1. HgS₂Zn (space group P3m1, no. 156), Sb substitutional on S (Sb_{S}) (site 3 of 8), 4.17% Sb substitution: DFT-LDA a 3.925 Å, c-axis lattice parameter 26.22 Å, average of the 4 shortest interatomic distances from the doping site 2.567 Å, per-atom volume change ΔV/V_0 1.282 %
2. B₆TiW₂ (space group R3̄m, no. 166), neutral interstitial H atom (Hᵢ), relative to the pure elements, supercell of 36 atoms: PET-OMAD-S (machine-learned potential) (remark: doubtful) formation energy E_f 2.06 eV
3. GeO₄Si (space group C2, no. 5): HSE06 hybrid DFT calculated energy gap 5.84 eV
4. Sr3Li (space group Fm-3m): LDA (VWN) (remark: doubtful: it includes the strain energy of another functional's geometry) mixing enthalpy (reference states: Sr and Li, both in space group Im3̄m) 103.0 meV/atom
5. CaCu₂O₄Sr (space group P4/mmm, no. 123): DFT (PBEsol) average DOS within approximately ±0.4 eV of the Fermi level 0.186 states/eV per atom
6. HfSnS2Se2 (space group C2/m), sheet, 2 layers: PBE+D3(BJ) mean nearest-neighbour (NN) spacing 2.607 Å, thickness t measured between outermost atomic centres 9.364 Å, mean interlayer d-spacing 6.060 Å
7. Ge₄SnTe₅ (space group R3m, no. 160): DFT-LDA G_H 31.93 GPa, VRH Young's modulus 77.22 GPa, C11 104.2 GPa, C12 20.13 GPa
8. copper zinc germanium selenide (space group I4̄, no. 82), neutral Cu on the Ge site (Cu_{Ge}), relative to the pure elements, supercell of 32 atoms: DFT-LDA formation energy E_f 0.76 eV
9. TaTiW₂ (space group P3̄m1, no. 164), Hf substitutional on Ti (Hf_{Ti}) (next to 6 Ta and 8 W), 16.7% Hf substitution: DFT (PBEsol) average DOS within approximately ±0.4 eV of the Fermi level 0.972 states/eV per atom
10. indium monosulfide, nanosheet: RPBE E_vac − E_VBM 6.29 eV
11. MgGeN2 (space group R3m), (11-20) surface, 9.6 Å film: r2SCAN+D3(BJ) electron affinity 3.95 eV
12. MoReS₂Se₂ (space group Cm, no. 8), nanosheet, 1 ML: PBE+D3(BJ) (remark: doubtful) vacuum work function 4.07 eV
13. BGaP₂(100) (space group P4̄m2, no. 115), 12.3 Å thick: r2SCAN+rVV10 (remark: doubtful: it includes the strain energy of another functional's geometry) E_surf 1.17 J/m2
14. W2TiMoSe8 (space group Pmm2): r2SCAN+rVV10 average DOS within approximately ±0.4 eV of the Fermi level 0.244 states/eV per atom
15. B20 nickel monosilicide(001) (space group P2₁3, no. 198), 8.9 Å thick: WC (remark: doubtful: it includes the strain energy of another functional's geometry) E_surf 1.19 J/m2
16. CCdSiTe(112̄0) (space group R3m, no. 160), 7.8 Å thick: DFT-LDA electron affinity 4.67 eV
17. BiCl₁₂Y₃ (space group Im3̄m, no. 229): PET-MAD-S 1.6 (machine-learned potential) G_H 14.16 GPa, VRH Young's modulus 37.80 GPa, max. Γ phonon freq. (computed cell) 335.1 cm-1, ν (Hill average) 0.335
18. AlCNb₂ MAX phase(101̄0), 5.4 Å thick: DFT (PBEsol) (remark: doubtful) average DOS within approximately ±0.2 eV of the Fermi level 0.549 states/eV per atom
19. CsCl-type CsI (space group Pm-3m), (110) surface, 15.9 Å film: rSCAN E_vac − E_VBM 5.21 eV; vs experiment: CsI (Pm-3m): ionisation energy = 6.45 eV (photoelectric threshold)
20. Pb2ZrTiO6 (space group Imm2), neutral Ti-on-Zr antisite, 40-atom cell, from the pure elements: DFT (PBEsol) (remark: doubtful: it includes the strain energy of another functional's geometry) formation energy E_f 1.08 eV
21. MoReS₄ (space group Pm, no. 6), nanosheet, 2-layer: PBE+D3(BJ) (remark: doubtful: the k-mesh, or the interpolation on it, may be too coarse) average DOS within approximately ±0.2 eV of the Fermi level 0.486 states/eV per atom
22. ScVB2 (space group P21/m), (010) surface, 9.2 Å film: DFT (PBE) vacuum work function 3.61 eV
23. Co₃Ru₂Si₅ (space group P4/mmm, no. 123), Ni substitutional on Co (Ni_{Co}) (14-fold site), 1/12 substitution: DFT (PBEsol) a 2.869 Å, c-axis lattice parameter 13.64 Å, average of the 14 shortest interatomic distances from the doping site 2.584 Å, per-atom volume change ΔV/V_0 0.236 %
24. Ga2Al2N3P (space group Pmm2), neutral Al vacancy (next to 2 N), 32-atom cell: DFT (PBE) average DOS within approximately ±0.4 eV of the Fermi level 0.125 states/eV per atom